{"compound": "SrIn3Ga", "space_group": "I4mm", "method": "DFT (r2SCAN)", "450 nm reflectance [%]": 65, "550 nm reflectance [%]": 62, "633 nm reflectance [%]": 60, "650 nm reflectance [%]": 60}
{"compound": "monoclinic Y3Pd2Ge4", "space_group": "C2/m", "method": "DFT (r2SCAN)", "450 nm reflectance [%]": 46, "550 nm reflectance [%]": 46, "633 nm reflectance [%]": 48, "650 nm reflectance [%]": 48}
{"compound": "YPdPt4", "space_group": "P-6m2", "method": "DFT (r2SCAN)", "450 nm reflectance [%]": 60, "550 nm reflectance [%]": 63, "633 nm reflectance [%]": 64, "650 nm reflectance [%]": 65}
{"compound": "MgInSi", "space_group": "P21/m", "method": "DFT (r2SCAN)", "450 nm reflectance [%]": 57, "550 nm reflectance [%]": 54, "633 nm reflectance [%]": 57, "650 nm reflectance [%]": 58}